Computed values

chalcopyrite AgGaS2 (I-42d, tetragonal)
functional: r²SCAN
remark: doubtful: it includes the strain energy of another functional's geometry
formation energy: -0.63 eV per atom
lab value: formation enthalpy = -302.8 kJ/mol (298 K, EMF)

WMo3N2 (Imm2)
functional: PBE
remark: doubtful: it includes the strain energy of another functional's geometry
formation energy: -0.24 eV per atom

CsKSe3 (Cm, monoclinic)
functional: PBE+D3(BJ)
remark: doubtful: it includes the strain energy of another functional's geometry
formation energy: -0.82 eV per atom

ScLa2AlO6 (R-3)
functional: r²SCAN
remark: doubtful: it includes the strain energy of another functional's geometry
formation energy: -3.75 eV per atom

Co2Ni2As3P (Pmm2)
functional: PBEsol
formation energy: -0.36 eV per atom

NbRu2Al (Fm-3m)
functional: r²SCAN
remark: doubtful: it includes the strain energy of another functional's geometry
formation energy: -0.72 eV per atom

InBNAs (R3m)
functional: PBEsol
formation energy: -0.13 eV per atom

WSSe (Cm, monoclinic), free-standing 2D crystal, 1 layer
functional: rev-vdW-DF2
formation energy: -0.69 eV per atom

CdSnSeTe (R3m)
functional: PET-MAD-S 1.6 (machine-learned potential)
formation energy: -0.43 eV per atom

FeCo5 (Cm, monoclinic)
functional: WC
remark: doubtful: it includes the strain energy of another functional's geometry
formation energy: 0.03 eV per atom

Hf6NbVN8 (P2/m, monoclinic)
functional: PBE
remark: doubtful: it includes the strain energy of another functional's geometry
formation energy: -1.65 eV per atom

BiTaO4 (Pmn21, orthorhombic)
functional: PBEsol
formation energy: -2.12 eV per atom